Simulation summary

[r2SCAN+rVV10] hydroxylated wurtzite ZnO(10-10) (OH_t 3.0 nm⁻², OH_br 3.0 nm⁻², H2O 3.0 nm⁻²), C atom (in C2H5Zn; bonded to 3 H and C) of the adsorbed product of the step O-H* + ZnEt2 → O-ZnEt* + C2H6, θ = 0.75 nm⁻² (remark: the product may have lower forms): internuclear distance of the carbon-hydrogen bond = 1.09 Å, d(C–C) = 1.53 Å, height along the surface normal, measured from the adsorbate-free slab's topmost heavy atom = 2.9 Å
[RPBE//r2SCAN+rVV10] HfO2(-111) (monoclinic, fluorinated surface, 18.3 F/nm²), ligand transfer F* + B(OCH3)3 → OCH3* + BF(OCH3)2, which hands OCH3 to a top Hf atom (originally bonded to 5 F and 3 O), 1.31 nm² supercell (remark: r2SCAN+rVV10 missed its lab check on barriers; a higher saddle may lie on the way; the barrier may be largely the molecule's release from another site; the starting site has a lower form; the surface is metastable, as it has a lower form): intrinsic barrier from the adsorbed state = 0.60 eV, transition state energy with respect to the separated reactants = 1.44 eV
[HSE06 on r2SCAN geometries] amorphous In-Ga-Zn oxide (In:Ga:Zn = 1:2:1), O atom (bonded to 3 Ga; 3.26 Å from the defect) at an O vacancy holding two H (charge +2; as one H on metal and a hydroxyl; the missing O was bonded to 2 Ga and 1 Zn; nearest metals Ga at 1.7 Å, Zn at 2.1 Å, Ga at 2.9 Å, Ga at 3.1 Å and Zn at 3.3 Å) (remark: such values missed their lab check; a learned potential made the glass; includes a lasting rearrangement of the glass): electric quadrupole coupling constant C_Q of the O-17 nucleus = 4.24 MHz
[r²SCAN] Ta5N6 [P63/mcm], Co_i defect: Co Bader charge = 0.89 e, Co site moment, m(Co) = 1.86 μB, relaxation volume = 4.3 Å3, minimum Co-N distance = 2.08 Å
[TASK on r2SCAN geometries] Zn2SnO4 (P4122) with W on 3.12% of the Zn sites (7.7×10²⁰ cm⁻³), periodic array of neutral dopants, site beside 6 O, at the undoped r2SCAN lattice, site symmetry 2, no spin-orbit coupling (remark: the same calculation in HSE06 missed its lab check): theoretical band gap change of the undoped host at the same electron concentration in a jellium background = -0.028 eV, blue shift of the absorption edge of the undoped host at the same electron concentration in jellium = 0.858 eV, electron optical mass in the jellium-doped pure host at equal carrier density = 0.414 mₑ, unscreened ħω_p (undoped host, same electron count, jellium background) = 1.60 eV
[RPBE on rescaled rev-vdW-DF2 geometries] Ir in place of one Ti atom 4.6 Å below the Si/Ti-terminated C54-TiSi2(131) surface, axes a < b < c (remark: the same calculation in rev-vdW-DF2 missed its lab check on pure metals): substitution energy of Ir for Ti relative to bulk Ir and bulk Ti = 0.40 eV
[r²SCAN] amorphous InGaZnO_x (In/Ga/Zn molar ratio 1/1/2), H atom (of a hydroxyl; nearest O at 1.001 and 1.67 Å; its O has Zn at 1.90 Å (which has 4 O), Zn at 2.03 Å (4 O), Zn at 2.19 Å (4 O)) at interstitial H (charge -1; as a hydroxyl; nearest metals Zn at 2.4 Å, Zn at 2.5 Å, Zn at 2.6 Å, Zn at 2.7 Å and In at 2.8 Å) (remark: such values missed their lab check, which had only other elements; a learned potential made the glass; it may ionize in a larger cell; metals trap two of the electrons, and in HSE06 such forms are almost never as stable as charge +1): ²H quadrupolar coupling constant (C_Q) = 0.190 MHz, quadrupole asymmetry parameter η = 0.08
[RPBE ΔSCF on r2SCAN+rVV10 geometries] bare Pd(111), O atom (bonded to Ru, and to Pd of the surface; one of 3 alike) of intact adsorbed RuO4, coverage 0.95 per nm² (remark: its lab check passed, but had no case like this): BE(O 1s) relative to the Fermi edge with single-line experimental calibration = 529.66 eV
[HSE] an O vacancy near the interface of amorphous Al2O3 on β-Ga2O3(-201), 1.1 Å into the β-Ga2O3 from interface 1, at a site bonded to 3 Ga (remark: one site in one model; not converged with the cell's size; this method missed its lab check): Fermi-level position of the +2/0 charge-state crossover above the β-Ga2O3 VBM = 2.38 eV, transition level below conduction band of β-Ga2O3 (+2/0) = 1.82 eV, trap energy E_T − E_V for the +2/0 transition, with respect to the a-Al2O3 valence band = 1.69 eV, conduction band minimum of amorphous Al2O3 minus the (+2/0) charge transition level = 3.74 eV
[r2SCAN+rVV10] InP (111)A (clean, 2x2 reconstruction), neutral Al atom on In's site, 1.80 nm² supercell: mean Al–host bond length ⟨d⟩ at a site in the outermost atomic layer = 2.35 Å, average bond distance ⟨r⟩ to the surrounding host atoms for Al in the third atomic plane = 2.39 Å, average aluminum–host bond distance in the fifth atomic layer = 2.40 Å
[HSE06-D3(BJ)//r2SCAN+rVV10] pristine (110) facet of rutile-phase GeO2, etch step *OH + *OH → *O + H2O(g) (H2O forming from OH and a neighbouring OH; once the site has reacted with 2 HCl), cell area 1.07 nm² (remark: not checked against measurements; sensitive to the slab's thickness; the initial surface may have a lower form): ΔE for the reaction giving separated products = 3.24 eV, reaction energy to the adsorbed products, before desorption = 1.46 eV
[harmonic transition-state theory on r2SCAN+rVV10//rev-vdW-DF2] Ta(CH3)NCl2(a) + H(a) → TaNCl2(a) + CH4(a) on an ε-TaN(10-11) slab terminated by N atoms (remark: the same calculation in rev-vdW-DF2 missed its lab check on barriers): log10 of the forward reaction rate per site in s⁻¹ at unit coverages and 200 °C = -6.7, log10 of the forward reaction rate per site in s⁻¹ at unit coverages and 300 °C = -3.3, log10 of the forward reaction rate per site in s⁻¹ at unit coverages and 400 °C = -0.9, base-10 logarithm of the per-site reverse rate constant in s⁻¹ at 300 °C and unit coverages = -0.3
[HSE] baddeleyite (zirconia), Al_Zr-V_O pair, charge +2, spin 1/2, on the O site with 3 Zr at a mean 2.09 Å, about C1 symmetry, nucleus: Al with 5 O at 1.85 to 1.91 Å, part of the defect, 1.86 Å from the atom with the most spin (remark: the isotropic part lacks core polarization): isotropic hyperfine parameter a for ²⁷Al = -29.0 MHz, axial part b of the aluminum-27 hyperfine interaction (A∥ = A_iso + 2b) = 1.29 MHz
[ωB97M-V/SMD//B3LYP-D4 with no outer waters] aqueous conversion of [Ru(C6H4O2)3]³⁻ (octahedral, doublet, ligand bound by 6 phenolic O) to [Ru(C6H4O2)2(C6H5O2)(OH)]³⁻ (octahedral, doublet, ligand bound by 5 phenolic O, protonated at phenolic O), balanced by liquid water; ligand, in any protonation state: catecholate (remark: not checked against measurements): standard Gibbs energy difference (products − reactants) at 25 °C = 13.3 kJ mol⁻¹
[optB88-vdW//rev-vdW-DF2] Ir(cod)(Cp)* → Ir(cyclo[CCH2CH2CHCHCH2CH2CH])(Cp)* + H* on Ir(211), cod: 1,5-cyclooctadiene (remark: the same calculation in rev-vdW-DF2 missed its lab check; the barrier may be far too high, as the path may not begin at the reactant's lowest pose): E_TS relative to the gas-phase reactant = -2.83 eV
[ωB97X-D3(BJ)] transition state of the gas-phase ligand metathesis of SnCl4 with BBr3 yielding SnBrCl3 and BBr2Cl, singlet reaction channel: d(B–Cl) of the forming bond = 1.95 Å, MBO of the forming B–Cl bond = 0.82
[optB88-vdW//rev-vdW-DF2] decomposition of surface-bound SiH2I2 to surface-bound SiHI2 and H on Si-terminated PtSi(011) (b < a < c) bearing an Pt precoverage of 17.7 per nm², supercell area of 1.58 nm² (remark: not checked against measurements; an adsorbed state may be short-lived; it may split as it lands; a pose with a barely broken bond is lower): surface reaction energy ΔE, each adsorbate in its own cell = -1.01 eV
[PBE0-D3(BJ)//ωB97X-D3(BJ)] gas-phase ion-pair formation e⁻ + Zr(OMe)4(NHMe2) → Zr(OMe)4⁻ + HNMe2⁺ + e⁻ (remark: not checked against measurements): thermochemical threshold E_th(0 K) = 9.18 eV
[ωB97M-V//ωB97X-D3(BJ)] gas-phase ligand exchange AlH(CH3)2 + Al(N(CH3)2)3 → Al(N(CH3)2)(CH3)2 + AlH(N(CH3)2)2 (remark: not checked against measurements): ΔH_r(T = 298 K) = -20.0 kJ mol⁻¹, reaction Gibbs free energy (T = 100 °C, p = 1 bar) = -23.1 kJ mol⁻¹, reaction Gibbs free energy (T = 200 °C, p = 1 bar) = -24.3 kJ mol⁻¹, reaction Gibbs free energy (T = 300 °C, p = 1 bar) = -25.5 kJ mol⁻¹, reaction Gibbs free energy (T = 400 °C, p = 1 bar) = -26.7 kJ mol⁻¹
[LAK on r2SCAN geometries] amorphous InGaZnO4 generated with a cooling rate of 3 K/ps, O atom (bonded to 2 In and 1 Ga; 3.02 Å from the defect) at an O vacancy (charge 0; the missing O was bonded to 2 In and 2 Zn; nearest metals In at 1.9 Å, In at 1.9 Å, Zn at 2.2 Å, Zn at 2.3 Å and Ga at 3.4 Å) (remark: such values missed their lab check; a learned potential made the glass): electric quadrupole coupling constant C_Q of the O-17 nucleus = 4.66 MHz
[DD-PBE0 on HSE06 geometries] α-gallium nitride, B_Ga-Be_Ga pair, charge 0, spin 1/2, about Cs symmetry, nucleus: Ga with 4 N at 1.94 to 2.00 Å, 2.81 Å from the atom with the most spin: nuclear quadrupole coupling constant (NQCC) of gallium-69 = -7.48 MHz, N↑ − N↓ in the atom's Voronoi cell = -0.002 electrons
[r2SCAN ΔSCF] amorphous indium-gallium oxide (1:2 In:Ga), metal atom (of those within 4 Å) whose 1s level changes most at an O vacancy (charge +2) (remark: not checked against measurements; a learned potential made the glass; some sites include a lasting rearrangement of the glass): Ga 2p binding energy shift scatter (1σ, 21 sites where the selected atom is Ga) = 0.38 eV, In 3d binding energy shift scatter (1σ, 16 sites where the selected atom is In) = 0.29 eV
[rev-vdW-DF2] NH2/NH-terminated β-Si3N4(0001) (6.0 NH2 nm⁻², 6.0 NH nm⁻²), band of the antisymmetric N-H stretch of weakly hydrogen-bonded NH2 bonded to Si (7 modes per cell) at the reacting site before the step N-H* + HfI4 → N-HfI3* + HI, 1.5 nm² surface cell (remark: not checked against measurements): out-of-plane IR intensity per cell = 25 km/mol
[transition-state theory with Eckart tunneling on PW6B95-D3(BJ)//ωB97X-D3(BJ)] protolytic elimination of CH4 from Ta(CH3)3Cl2 + CH3CH2OH to form Ta(CH3CH2O)(CH3)2Cl2 in the gas phase (remark: the same calculation in ωB97M-V missed its lab check on rates): log10 k at 100 °C (high-pressure limit, k in cm³ molecule⁻¹ s⁻¹) = -19.8, log10 k at 200 °C (high-pressure limit, k in cm³ molecule⁻¹ s⁻¹) = -19.0, log10 k at 300 °C (high-pressure limit, k in cm³ molecule⁻¹ s⁻¹) = -18.4, log10 k at 400 °C (high-pressure limit, k in cm³ molecule⁻¹ s⁻¹) = -17.9